## Q³ α-cristobalite SiO₂(101) surface (4.9 SiOH nm⁻²), band of the O-H stretch of weakly hydrogen-bonded OH bonded to Si (the lower in wavenumber of 2 such; one mode per cell) at the reacting site before the step Ga-O-H* + HfCl4 → Ga-O-HfCl3* + HCl (earlier: GaMe3 binds at O-H and loses Me as CH4, then H2O replaces the grafted group's Me with OH, releasing CH4 (twice)), supercell cross-section 1.6 nm²
DFT-PBEsol results
remark: not checked against measurements; another conformer than in r2SCAN+rVV10
IR band intensity per simulation cell (electric field along the surface normal): 14 km/mol